Simulation summary

PBEsol run on ordered Mg0.5Zn0.5O(110) surface [P4/mmm], 10.6 Å film finished: CBM depth below vacuum = 3.26 eV
PW91 run on TiSe(001) surface [Pnma], 9.4 Å film (remark: doubtful: it includes the strain energy of another functional's geometry) finished: surface energy γ = 1.03 J m-2
PBEsol run on Ta2WMo2(100) surface [C2/m], 13.0 Å film finished: nearest-neighbor distance averaged over all atoms = 2.643 Å, vertical distance between the film's topmost and bottommost nuclei = 11.31 Å, minimum interatomic distance = 2.537 Å
r2SCAN+D3(BJ) run on HfZrSn2S8 [Pm], atomically thin sheet, 1 layer finished: CBM depth below vacuum = 5.27 eV